Computed values

monoclinic SnGeSi2O8 in P2/m, monoclinic, uniaxially strained by +3% along [010] by DFT (PBE) → average volume per atom 9.6 Å³/atom